First-principles data

Formula, Space group, System, Method, Remark, Result, experimental value
Zr3AlN (010), No. 63, -, r2SCAN+rVV10, -, work function 3.9 eV, -
YIrZn2 (170), No. 63, -, DFT-r2SCAN, -, surface energy 1.3 J/m2, -
BaAl2O(BO3)2 (10-14), No. 155, -, DFT-r2SCAN, -, surface energy 0.8 J/m2, -
Mn3CoSi, P213, (100) surface, DFT-r2SCAN, -, work function 4.1 eV, -
Ag3TeS, No. 14, carriers: holes, "HSE06 with spin-orbit coupling where it matters, averaged at 300 K, over all directions", -, mean hole mass in HSE06 0.50 mₑ, -
Sr6Zn2O, No. 14, -, r2SCAN+rVV10, -, density 3.68 g/cm³; energy above competing phases 55 meV/atom; cohesive energy 2.69 eV/atom; states at Fermi level 0.26 per eV per atom, -
Ti3Cu4, No. 139, -, DFT-PBEsol, the magnetic order is undecided, net magnetic moment 0.0 μB/atom, -
Tl2CdGeSe4, No. 121, -, DFT-HSE06, -, calculated least direct gap 1.12 eV; calculated band gap with spin-orbit coupling 0.90 eV, band gap 1.71 eV (tetragonal)
La2NbO5 (101), No. 62, -, DFT-r2SCAN, -, surface energy 0.5 J/m2, -
Zr2HgN, P63/mmc, (0001) surface, DFT-r2SCAN, -, surface energy 1.7 J/m2, -
Sc3Fe7B2, R-3m, (01-15) surface, DFT-r2SCAN, -, work function 3.7 eV, -
Y20MnSi11, No. 38, -, DFT-r2SCAN, -, calculated band gap 0.0 eV, -
ScAu2, I4/mmm, (112) surface, r2SCAN+rVV10, -, work function 3.6 eV, -
Ta3VCr7Al (10-13), No. 156, non-spin-polarized, DFT-r2SCAN, -, surface energy 3.2 J/m2, -
In3AlP4, No. 215, -, DFT-r2SCAN, -, density 4.24 g/cm³; energy above competing phases 9 meV/atom; cohesive energy 3.51 eV/atom, -
Zr4PdGa (210), No. 124, -, DFT-r2SCAN, -, surface energy 1.9 J/m2, -